Simulation summary

| Crystal | System | Theory | Remark | Result |
|---|---|---|---|---|
| Si2H6 on the pristine trigonal α-quartz SiO2 (0001) surface closed by siloxane bridges | molecular adsorbate, areal density 0.70 nm⁻² | r²SCAN+rVV10 | - | E_def,surf 0.00 eV; energy cost of distorting the adsorbate from its free geometry to its adsorbed geometry 0.02 eV; interaction energy of the deformed adsorbate and surface -0.25 eV; nonlocal dispersion component of E_ads -0.18 eV |
| SF4 adsorbed on fluorinated α-Al2O3(0001), with 15.3 bridging F per nm² | coverage 0.73 per nm², intact | r²SCAN+rVV10 | - | E_def,surf 0.00 eV; energy cost of distorting the adsorbate from its free geometry to its adsorbed geometry 0.00 eV; interaction energy of the deformed adsorbate and surface -0.28 eV; nonlocal dispersion component of E_ads -0.19 eV; change in zero-point vibrational energy on adsorption 0.01 eV; highest harmonic wavenumber of the adsorbate 860 cm^-1 |
| B2H6 adsorption on NH2- and H-covered Si(100)-2×1, one NH2 and one H per dimer, all NH2 on the same side of the row | molecular adsorbate, areal density 0.85 nm⁻² | r²SCAN+rVV10 | - | E_def,surf 0.01 eV; energy cost of distorting the adsorbate from its free geometry to its adsorbed geometry 0.01 eV; interaction energy of the deformed adsorbate and surface -0.25 eV; nonlocal dispersion component of E_ads -0.12 eV |
| CHF3 on monoclinic HfO2(001) after fluorination to 7.6 bridging F per square nanometre | molecular adsorbate, areal density 0.95 nm⁻² | r²SCAN+rVV10 | one of several forms of this termination; the surface is metastable, as it has a lower form | E_def,surf 0.09 eV; energy cost of distorting the adsorbate from its free geometry to its adsorbed geometry 0.08 eV; interaction energy of the deformed adsorbate and surface -0.81 eV; nonlocal dispersion component of E_ads -0.21 eV; change in zero-point vibrational energy on adsorption 0.03 eV; highest harmonic wavenumber of the adsorbate 3179 cm^-1 |